Simulation summary

| formula | space group | method | magnetic moment [μ_B/atom] |
|---|---|---|---|
| Pd₅Pb | P-3m1, No. 164 | r²SCAN | 0.0 |